Computed values

Within r²SCAN+rVV10, a t-ZrO₂ (112) slab in vacuum (P42/nmc, 8 cation layers) (uncapped and unpassivated, modeled in a 1×2 cell, hkl referred to a 3.6 × 3.6 × 5.2 Å unit cell) (remark: not checked against measurements; it may have no barrier to the lower form; only metastable) is found to have an average bond length of 2-fold coordinated O at the surface with the higher vacuum level of 2.01 Å, a mean Bader charge on O atoms coordinated to 2 cations on the higher-vacuum-level face of -1.25 e, an average bond length of 3-fold coordinated O at the surface with the higher vacuum level of 2.15 Å and a mean Bader charge on O atoms coordinated to 3 cations on the higher-vacuum-level face of -1.32 e.
a freestanding (001)-oriented Hf₀.₅Zr₀.₅O₂ thin film 6 cation layers thick, cut from the ferroelectric orthorhombic Pca2_1 phase (polar c axis, alternating Hf and Zr planes, 1 H₂O adsorbed on each surface per 26 Å² cell, surfaces labeled by the as-cut polarization) was studied in r²SCAN+rVV10 (remark: not checked against measurements; the film left that phase as it relaxed, and what it became depends on the search), where its ⟨dM–O⟩ for μ_2-O at the positive polar surface equals 1.99 Å, its mean Bader charge of 2-coordinate oxygen at the positively polarised face equals -1.24 e, its ⟨dM–O⟩ for μ_3-O at the positive polar surface equals 2.12 Å, its mean Bader charge of 3-coordinate oxygen at the positively polarised face equals -1.33 e, its mean bond distance to the cations for 2-coordinate OH on the positively polarised face equals 2.17 Å and its average QTAIM charge of OH with 2 cation neighbors at the surface with positive polarization charge equals -0.68 e.
Within r²SCAN+rVV10, a freestanding (110)-oriented HfO₂ thin film 5 cation layers thick, cut from the ferroelectric orthorhombic Pca2_1 phase (uncapped clean surfaces, c-axis polar) (remark: not checked against measurements) is found to have an average bond length of 2-fold coordinated O at the surface with the higher vacuum level of 2.00 Å, a mean Bader charge on O atoms coordinated to 2 cations on the higher-vacuum-level face of -1.27 e, an average bond length of 3-fold coordinated O at the surface with the higher vacuum level of 2.16 Å and a mean Bader charge on O atoms coordinated to 3 cations on the higher-vacuum-level face of -1.32 e.
Within r²SCAN+rVV10, an unsupported 6-cation-layer slab model of the rutile (P42/mnm) TiO₂ (110) surface (pristine surface) (remark: not checked against measurements) is found to have an average surface M–O_2c bond length of 1.82 Å, an average Bader charge of 2-fold coordinated surface O of -1.03 e, an average surface M–O_3c bond length of 1.97 Å and an average Bader charge of 3-fold coordinated surface O of -1.21 e.